Calculations on TiO<sub>2</sub> (α-PbO<sub>2</sub> prototype, 16 f.u.) with 1 Mg-for-Ti and 2 Sb-for-Ti substitutions (lowest arrangement found, stress-free) with r2SCAN+rVV10 (remark: this method missed its lab check; the rutile cell can't hold a distortion that may lower it; these methods wrongly put other TiO2 phases below rutile; the α-PbO2-type cell's phonons weren't tested) yield a relative energy (rutile = 0) of -10.4 meV per formula unit.